Simulation summary

Q: What does LAK give for BaSr2CaZr2Ti2O12 in R3m?
A: The effective mass of electrons is 1.07 m_0.

Task: estimate the DFT (PBEsol) result for MgHgS2 in Pna21.
Answer: effective mass of electrons 0.17 m_0

Q: What does r2SCAN meta-GGA give for MoZnInF6 in P312 (remark: doubtful)?
A: The effective mass of electrons is 0.95 m_0.

Q: What does r2SCAN meta-GGA give for MgCN2 in R-3m?
A: The effective mass of electrons is 0.94 m_0.

Task: estimate the DFT-LDA result for CaSn2Te3 in P-3m1.
Answer: effective mass of electrons 0.15 m_0

Q: What does r2SCAN meta-GGA give for Sn4Hg2Se2STe3 in Pm?
A: The effective mass of electrons is 0.18 m_0.

Q: What does rVV10 give for a two-dimensional (2D) nanosheet of antimony trisulfide in P21/m (1 layer thick)?
A: The effective mass of electrons is 0.17 m_0.

Task: estimate the DFT-LDA result for In2Al2Ga2Te5Se in Cm.
Answer: effective mass of electrons 0.18 m_0

Task: estimate the r2SCAN+rVV10 result for CaB2F8 in C2/m.
Answer: effective mass of electrons 0.90 m_0

Task: estimate the BEEF-vdW result for HfZrH4S4 in C2/m (remark: doubtful).
Answer: effective mass of electrons 0.70 m_0

Task: estimate the r2SCAN+D3(BJ) result for a two-dimensional (2D) nanosheet of Bi2STeI2 in Pm (3 ML).
Answer: effective mass of electrons 0.26 m_0

Q: What does r2SCAN meta-GGA give for Zn2SnSiP4 in C2?
A: The effective mass of electrons is 0.40 m_0.

Q: What does r2SCAN+rVV10+SOC give for Zn4TeSe3 in I4mm?
A: The effective mass of electrons is 0.32 m_0.

Q: What does HSE06+D3 give for a two-dimensional (2D) nanosheet of nickel dioxide in R-3m (1 layer thick)?
A: The effective mass of electrons is 0.85 m_0.

Q: What does DFT (PBEsol) give for Mg2CdZnTe4 in R3m?
A: The effective mass of electrons is 0.12 m_0.

Task: estimate the SCAN result for Ag2Al2SSe3 in C2.
Answer: effective mass of electrons 0.18 m_0

Task: estimate the HISS result for K2LiScCl6 in I4/m (remark: doubtful).
Answer: effective mass of electrons 2.82 m_0

Task: estimate the r2SCAN+D4 result for NaCuF3 in Pnma.
Answer: effective mass of electrons 2.90 m_0

Task: estimate the DFT-LDA result for K2CdSiTe4 in I-42m.
Answer: effective mass of electrons 0.35 m_0

Task: estimate the r2SCAN meta-GGA result for InGaAl8As8Sb2 in C2.
Answer: effective mass of electrons 0.20 m_0

Q: What does DFT (PBEsol) give for ScInGaAl2N5 in C2221 (remark: doubtful: it relaxed to a cell whose proportions differ from the given one's by over 8%)?
A: The effective mass of electrons is 0.30 m_0.

Task: estimate the BEEF-vdW result for BaLaCuS3 in P21/m.
Answer: effective mass of electrons 0.67 m_0

Task: estimate the r2SCAN meta-GGA result for sodium chromate in I-42m.
Answer: effective mass of electrons 3.21 m_0

Q: What does HLE17 give for Mg4NbSbAs6 in Cm?
A: The effective mass of electrons is 0.57 m_0.

Task: estimate the SCAN+rVV10 result for MgGaAlS3Te in P1.
Answer: effective mass of electrons 0.32 m_0

Task: estimate the r2SCAN meta-GGA result for Zr2TiPd4Sb4 in I-42m.
Answer: effective mass of electrons 0.41 m_0

Task: estimate the r2SCAN+rVV10 result for Li4CaSb2 in R-3m.
Answer: effective mass of electrons 0.37 m_0

Task: estimate the r2SCAN meta-GGA result for lithium hexafluorosilicate in P321.
Answer: effective mass of electrons 0.66 m_0

Task: estimate the vdW-DF3-opt2 result for RbKNa2Se2 in P4mm.
Answer: effective mass of electrons 0.23 m_0

Task: estimate the HISS+SOC result for a two-dimensional (2D) nanosheet of ZrSn2S6 in P-31m (3 ML).
Answer: effective mass of electrons 0.39 m_0

Q: What does DFT (PBEsol) give for CsK3Li2Sb2 in Pm?
A: The effective mass of electrons is 0.17 m_0.

Task: estimate the HSE06 hybrid DFT result for Pb4Cd2S3Se3 in C2/m (remark: doubtful).
Answer: effective mass of electrons 0.19 m_0